Computed values

According to HSE06, Sc on Hf's site in HfO2 in Pca21 (charge +1, spin 1, about C1 symmetry, nucleus: O with 1 Sc at 2.15 Å and 2 Hf at 2.23 to 2.25 Å, with the most spin, mean of 2 alike) (remark: a lower, rearranged state exists; the electron may be partly the host's own) has an atomic p spin population ρ_p (PAW sphere) of 0.659 electrons. According to HSE06, a Se substitutional on O in alpha-Al2O3 (charge +1, spin 1/2, about C2 symmetry, nucleus: O with 4 Al at 1.87 to 2.01 Å, 2.68 Å from the atom with the most spin, mean of 2 alike) (remark: this charge is never the stable one) has an atomic p spin population ρ_p (PAW sphere) of 0.035 electrons. According to HSE06, a complex of a Sc substitutional on Zr and a Ta substitutional on Zr in monoclinic ZrO2 in #14 (charge -1, spin 1/2, about C1 symmetry, nucleus: O with 1 Ta at 2.02 Å and 2 Zr at 2.09 to 2.15 Å, 2.02 Å from the atom with the most spin) has an atomic p spin population ρ_p (PAW sphere) of -0.001 electrons. At the HSE06 level, a complex of a Zn substitutional on Al and a Zr substitutional on Al in AlN (charge +1, spin 1/2, about Cs symmetry, nucleus: N with 3 Al at 1.90 Å and 1 Zn at 2.18 Å, with the most spin) shows an atomic p spin population ρ_p (PAW sphere) of 0.404 electrons.